Calculated properties

compound; symmetry; method; remark; result
Sr7H12Br2; P-6; DFT-r2SCAN; signs depend on the cell's orientation; "e11 coefficient 0.10 C/m²; e22 coefficient 0.07 C/m²"
triclinic InCr(BF₄)F₂; P1; r2SCAN+U and HSE06; signs depend on the cell's orientation; "e21 coefficient -0.08 C/m²; e22 coefficient -0.06 C/m²; e23 coefficient -0.14 C/m²; e24 coefficient -0.06 C/m²; e25 coefficient 0.00 C/m²; e26 coefficient -0.11 C/m²"
Na3MoO3F3; R3; DFT-r2SCAN; signs depend on the cell's orientation; "e11 coefficient -0.01 C/m²; e14 coefficient 0.01 C/m²; e15 coefficient 0.20 C/m²; e22 coefficient 0.03 C/m²; e31 coefficient 0.05 C/m²; e33 coefficient 0.48 C/m²"
CuZn2WO6; P1; r2SCAN and HSE06; signs depend on the cell's orientation; "e21 coefficient 0.39 C/m²; e22 coefficient 1.13 C/m²; e23 coefficient 1.34 C/m²; e24 coefficient 0.96 C/m²; e25 coefficient -0.20 C/m²; e26 coefficient -0.22 C/m²"
orthorhombic ScInTe₃; Cmc2₁; r2SCAN+rVV10 and r2SCAN; signs depend on the cell's orientation; "e15 coefficient 0.13 C/m²; e24 coefficient 0.04 C/m²; e31 coefficient 0.31 C/m²; e32 coefficient 0.06 C/m²; e33 coefficient 0.19 C/m²"
monoclinic AgAlP₂S₆; C2; r2SCAN+rVV10 and r2SCAN; signs depend on the cell's orientation; "e34 coefficient 0.02 C/m²; e36 coefficient -0.01 C/m²"
Cu2CrSe4; I-42m; r2SCAN+rVV10 and r2SCAN; signs depend on the cell's orientation; "e14 coefficient -0.10 C/m²; e36 coefficient 0.07 C/m²"
tetragonal Zn₃BeS₄; I4̄2m; DFT-r2SCAN; signs depend on the cell's orientation; "e14 coefficient -0.07 C/m²; e36 coefficient -0.05 C/m²"
triclinic Ba₄Ti₁₁O₂₆; P1; DFT-r2SCAN; signs depend on the cell's orientation; "e11 coefficient 0.40 C/m²; e12 coefficient 0.26 C/m²; e13 coefficient 0.17 C/m²; e14 coefficient -0.06 C/m²; e15 coefficient -0.03 C/m²; e16 coefficient -0.77 C/m²"
triclinic PdSi₃P₂; P1; DFT-r2SCAN; signs depend on the cell's orientation; "e31 coefficient -0.06 C/m²; e32 coefficient -0.04 C/m²; e33 coefficient 0.19 C/m²; e34 coefficient -0.27 C/m²; e35 coefficient 0.06 C/m²; e36 coefficient 0.02 C/m²"
monoclinic VP₂O₇; P2₁; r2SCAN+U and HSE06; signs depend on the cell's orientation; "e34 coefficient -0.35 C/m²; e36 coefficient -0.02 C/m²"
rhombohedral CrW₂Se₂S₄; R3m; PBEsol+U; signs depend on the cell's orientation; "e11 coefficient -0.73 C/m²; e12 coefficient 0.52 C/m²; e13 coefficient 0.03 C/m²; e15 coefficient 0.00 C/m²; e24 coefficient 0.01 C/m²; e26 coefficient 0.34 C/m²"
tetragonal AgMg₂AlTe₄; I4̄2m; r2SCAN+rVV10 and r2SCAN; signs depend on the cell's orientation; "e14 coefficient -0.14 C/m²; e36 coefficient -0.08 C/m²"
tetragonal Al₂GeS; I4̄2d; DFT-r2SCAN; signs depend on the cell's orientation; "e14 coefficient 0.21 C/m²; e36 coefficient 0.13 C/m²"
Be2Ge2AsP3; C2; DFT-r2SCAN; signs depend on the cell's orientation; "e34 coefficient 0.11 C/m²; e36 coefficient 0.09 C/m²"
monoclinic Sr₃Co₂TaO₉; C2; r2SCAN+U and HSE06; signs depend on the cell's orientation; "e14 coefficient -1.00 C/m²; e16 coefficient -2.49 C/m²; e21 coefficient 0.10 C/m²; e22 coefficient -0.12 C/m²; e23 coefficient 0.23 C/m²; e25 coefficient 0.32 C/m²"
Nd3FeO6; Cmc21; r2SCAN+U and HSE06; signs depend on the cell's orientation; "e15 coefficient 0.26 C/m²; e24 coefficient 0.09 C/m²; e31 coefficient -0.04 C/m²; e32 coefficient -0.19 C/m²; e33 coefficient 0.14 C/m²"
orthorhombic Ba(OH)₂·H₂O; Pmc2₁; r2SCAN+rVV10 and r2SCAN; signs depend on the cell's orientation; "e15 coefficient -0.13 C/m²; e24 coefficient -0.19 C/m²; e31 coefficient -0.01 C/m²; e32 coefficient -0.04 C/m²; e33 coefficient 0.25 C/m²"
InAs3O9; Cc; DFT-r2SCAN; signs depend on the cell's orientation; "e11 coefficient -0.06 C/m²; e12 coefficient -0.11 C/m²; e13 coefficient -0.12 C/m²; e15 coefficient -0.03 C/m²; e24 coefficient 0.23 C/m²; e26 coefficient 0.03 C/m²"
γ-barium pentafluoroaluminate; -; DFT-r2SCAN; signs depend on the cell's orientation; "e14 coefficient 0.10 C/m²; e16 coefficient -0.45 C/m²; e21 coefficient -0.15 C/m²; e22 coefficient 0.69 C/m²; e23 coefficient 0.27 C/m²; e25 coefficient 0.09 C/m²"
tetragonal C₂₄H₂₀BCs (cesium tetraphenylborate); I4̄2m; r2SCAN+rVV10 and r2SCAN; signs depend on the cell's orientation; "e14 coefficient 0.03 C/m²; e36 coefficient 0.02 C/m²"
tetragonal Cu₂MgSiSe₄; I4̄2m; DFT-r2SCAN; signs depend on the cell's orientation; "e14 coefficient -0.10 C/m²; e36 coefficient -0.16 C/m²"
triclinic CuCoP₂O₇; P1; r2SCAN+U and HSE06; signs depend on the cell's orientation; "e31 coefficient 0.28 C/m²; e32 coefficient -0.95 C/m²; e33 coefficient 0.80 C/m²; e34 coefficient -0.01 C/m²; e35 coefficient 0.10 C/m²; e36 coefficient -0.71 C/m²"
tetragonal ordered Ba₀.₇₅Sr₂.₂₅AlO₄F; P422; DFT-r2SCAN; signs depend on the cell's orientation; e14 coefficient -0.06 C/m²
rhombohedral ZnCrTi(PO₄)₃; R3c; r2SCAN+U and HSE06; signs depend on the cell's orientation; "e15 coefficient -0.01 C/m²; e22 coefficient 0.07 C/m²; e31 coefficient -0.05 C/m²; e33 coefficient -0.12 C/m²"
tetragonal MgMn₃Te₄; P4̄m2; r2SCAN+rVV10 and PBEsol+U; signs depend on the cell's orientation; "e15 coefficient -0.08 C/m²; e31 coefficient -0.04 C/m²"
ZrOSe; P213; DFT-r2SCAN; signs depend on the cell's orientation; e14 coefficient -0.34 C/m²
orthorhombic Ge₂O₃(SO₄); Pmn2₁; r2SCAN+rVV10 and r2SCAN; signs depend on the cell's orientation; "e15 coefficient 0.27 C/m²; e24 coefficient 0.09 C/m²; e31 coefficient -0.06 C/m²; e32 coefficient -0.01 C/m²; e33 coefficient 0.40 C/m²"
orthorhombic Ba₂ScAlTe₅; Cmc2₁; r2SCAN+rVV10 and r2SCAN; signs depend on the cell's orientation; "e15 coefficient 0.06 C/m²; e24 coefficient -0.02 C/m²; e31 coefficient 0.03 C/m²; e32 coefficient 0.36 C/m²; e33 coefficient -0.14 C/m²"
Ga4SnS7; Pc; DFT-r2SCAN; signs depend on the cell's orientation; "e11 coefficient 0.04 C/m²; e12 coefficient 0.03 C/m²; e13 coefficient -0.01 C/m²; e15 coefficient 0.04 C/m²; e24 coefficient -0.01 C/m²; e26 coefficient 0.05 C/m²"
Y2Ag2Te3S; Cm; r2SCAN+rVV10 and r2SCAN; signs depend on the cell's orientation; "e31 coefficient 0.28 C/m²; e32 coefficient -0.44 C/m²; e33 coefficient -0.11 C/m²; e35 coefficient -0.07 C/m²"
monoclinic La₁₁Y₅O₂₄; C2; DFT-r2SCAN; signs depend on the cell's orientation; "e34 coefficient 0.07 C/m²; e36 coefficient -0.01 C/m²"